* BaCa3Te4 (Cmmm): PBEsol (remark: without LO-TO splitting) top optical phonon 202 cm⁻¹